## nitrided SiO2 on Si0.75Ge0.25(110) strained to Si, O atom (bonded to 2 Si at 1.60 to 1.66 Å with an angle of 157°; 3.1 Å from the defect's centre; 0.7 Å into the amorphous SiO2 from the interface) at a Si dangling bond (backed by two Si and one Ge) (charge -1; 0.3 Å into the Si0.75Ge0.25 from the interface) in a stack
HSE06 ΔSCF results
remark: atoms' shifts narrowly missed their lab check; one small model of the interface
O 1s chemical shift relative to the same atom in the absence of the defect: -0.59 eV

## Si(001) with an overlayer of SiO2 (model 3), O atom (bonded to 2 Si at 1.62 to 1.64 Å with an angle of 140°; 4.1 Å from the defect's centre; 0.6 Å into the amorphous SiO2 from the interface) at a Si vacancy with added H (charge -1; 3.0 Å into the Si from the interface) in a stack
PBEsol ΔSCF on HSE06 geometries results
remark: atoms' shifts narrowly missed their lab check; one small model of the interface; atoms move off their sites
ΔBE(O 1s) vs. the interior mean of defect-free amorphous SiO2: -1.18 eV
O 1s binding energy shift due to initial-state effects, relative to the line averaged over the interior of the amorphous SiO2 before the defect is introduced: -0.26 eV
final-state shift ΔE_FS(O 1s) vs. the mean line inside a-SiO2 without the defect: -0.92 eV

## monoclinic hafnium oxide in P2$_{1}$/c, #14, Tc substituting for Hf, charge +3, atom: O with 1 Tc at 1.80 Å and 2 Hf at 2.27 to 2.32 Å, 1.8 Å from the defect
r2SCAN ΔSCF results
remark: such values missed their lab check; less sure, as charge may have moved towards the hole
O 1s core-level shift relative to the same site in the perfect crystal: 1.84 eV
O 1s binding energy minus its site-averaged value in the defect-free lattice: 1.59 eV
final-state contribution to the O 1s core-level shift relative to the same site in the perfect crystal: -1.10 eV

## HfO2/SiO2 on Si0.75Ge0.25(001) pseudomorphically strained to Si, O atom (bonded to 2 Si at 1.61 to 1.63 Å with an angle of 143°; 4.8 Å from the defect's centre; 1.1 Å into the amorphous SiO2 from the Si0.75Ge0.25/SiO2 interface at the channel's upper face) at a Si vacancy with added 3 H (charge 0; spin moment 1 μB; 2.9 Å into the Si0.75Ge0.25 from the Si0.75Ge0.25/SiO2 interface at the channel's upper face) in a stack
PBEsol ΔSCF on HSE06 geometries results
remark: atoms' shifts narrowly missed their lab check; one small model of the interface; the alloy is an ordered stand-in; the mean of any spin-split line
O 1s BE shift vs. the mean BE inside defect-free a-SiO2 on the channel's top surface: -0.49 eV

## amorphous mixed oxide of indium, gallium and zinc in the atomic proportions 1:1:4, O atom (of a hydroxyl; neighbours Zn at 2.01 Å (which has 4 O), Zn at 2.06 Å (3 O), Zn at 2.08 Å (5 O); H at 1.025 Å; 1.03 Å from the defect) at interstitial H (charge -1; as a hydroxyl; nearest metals Zn at 2.3 Å, Zn at 2.5 Å, Zn at 2.5 Å, Zn at 2.6 Å and Zn at 2.9 Å)
LAK ΔSCF on r2SCAN geometries results
remark: a learned potential made the glass; metals trap two of the electrons, and in HSE06 such forms are almost never as stable as charge +1; includes a lasting rearrangement of the glass; without the cell's charged background, about 0.2 eV higher per unit of positive charge
O 1s core-level binding energy shift relative to the O average in the defect-free film: 1.07 eV

## Pt(111)/m-HfO2(010)/Pt(111) MIM stack, O atom (bonded to 4 Hf at 2.14 to 2.25 Å; 3.6 Å from the defect's centre; 4.2 Å into the monoclinic HfO2(010) from the electrode's outer plane) at F on O's site (2.4 Å into the monoclinic HfO2(010) from the electrode's outer plane) in a stack
r2SCAN ΔSCF results
remark: atoms' shifts narrowly missed their lab check; one small model of the interface; the shift's zero is unsure by a few tenths of an eV
O 1s binding energy shift referenced to the average in defect-free monoclinic HfO2(010) at 3–5.5 Å from the metal: 0.15 eV

## hydroxylated hexagonal La2O3(0001) surface at a coverage of 10.0 OH nm⁻², O atom (in C6H19N3OTa; bonded to H and Ta, and to 2 La of the surface; donating an H bond to O) of the adsorbed product of the step O-Ta(NMe2)4* + H2O → O-Ta(NMe2)3(OH)* + HNMe2 (earlier: Ta(NMe2)5 binds at O-H and loses NMe2 as HNMe2), surface coverage 0.83 nm⁻²
PBEsol ΔSCF on r2SCAN+rVV10 geometries results
remark: not checked against measurements; one of several forms of this termination; the surface is metastable, as it has a lower form; the product may have lower forms; a little less sure, as it converged slowly
shift in O 1s core ionisation energy relative to oxygen attached to 2 H in H2O gas: -5.23 eV

## single-layer WS2 with an amorphous HfO2 overlayer, O atom (bonded to 4 Hf at 2.08 to 2.41 Å; 4.6 Å from the defect's centre; 5.2 Å into the amorphous HfO2 from the other interface) at an O vacancy (charge +2; 4.2 Å into the amorphous HfO2 from the interface) in a stack
r2SCAN ΔSCF on HSE06+D3(BJ) geometries results
remark: atoms' shifts narrowly missed their lab check; one small model of the interface
ΔBE(O 1s) vs. the interior mean of defect-free amorphous HfO2: 0.78 eV

## non-crystalline HfO2 confined between the (001) faces of two Ti3AlC electrodes, O atom (bonded to 3 Hf at 1.99 to 2.04 Å; 2.5 Å from the defect's centre; 4.7 Å into the amorphous HfO2 from the electrode's outer plane) at an O vacancy (3.8 Å into the amorphous HfO2 from the electrode's outer plane) in a stack
r2SCAN ΔSCF results
remark: atoms' shifts narrowly missed their lab check; one small model of the interface; the stack's own moments are left out; the shift's zero is unsure by a few tenths of an eV
O 1s core-level shift relative to the mean binding energy 3 to 5.5 Å from the metal in defect-free amorphous HfO2: -0.23 eV

## bare anatase TiO2(101), O atom (bonded to C) of intact adsorbed CO, coverage 0.86 per nm²
HSE06 ΔSCF on r2SCAN+rVV10 geometries results
remark: not checked against measurements; less sure, as electrons probably drifted into a level that the hole pulls down
O 1s BE shift (reference: O attached to C in CO vapor): -1.07 eV

## ordered Hf0.5Zr0.5O2 in Pc, (La_Zr + W_Hf) complex, polar orthorhombic phase, Hf and Zr in alternate (001) planes, charge +1, atom: O with 1 W at 1.84 Å, 1 Hf at 2.36 Å and 1 Zr at 2.39 Å, 1.8 Å from the defect
r2SCAN ΔSCF results
remark: such values missed their lab check
O 1s core-level shift relative to the same site in the perfect crystal: 1.11 eV
O 1s binding energy minus its site-averaged value in the defect-free lattice: 0.89 eV
initial-state component of the oxygen 1s XPS chemical shift, referenced to the same crystallographic site in the defect-free host: 1.53 eV
final-state contribution to the O 1s core-level shift relative to the same site in the perfect crystal: -0.42 eV

## sandwich of non-crystalline ZrO2 between TiN(001) slabs (oxygen content raised by 5.2 atoms per nm²), O atom (bonded to 1 Ti at 1.97 Å and 2 Zr at 2.09 to 2.10 Å; 0.4 Å from the defect's centre; 2.0 Å into the amorphous ZrO2 from the electrode's outer plane) at an O vacancy (2.0 Å into the amorphous ZrO2 from the electrode's outer plane) in a stack
r2SCAN ΔSCF results
remark: atoms' shifts narrowly missed their lab check; one small model of the interface; includes a wider rearrangement of the stack; atoms move off their sites; the defect has rebonded away from its first site; the shift's zero is unsure by a few tenths of an eV
O 1s core-level shift relative to the mean binding energy 3 to 5.5 Å from the metal in defect-free amorphous ZrO2: 0.43 eV